Computed values

## copper bismuth oxide CuBiO2 (space group #71), O-site S, 1 in 16
DFT (r2SCAN) results
lattice parameter a: 4.051 Å
unit-cell parameter b: 6.015 Å
c-axis lattice parameter: 11.29 Å
mean shortest interatomic distance from the doping site: 2.051 Å
relative change in mean atomic volume: 4.305 %

## (10-10) intermetallic Mg4Rh2PtAu surface (space group #166), 3.8 Å film
DFT-PBEsol results
work function Φ: 3.64 eV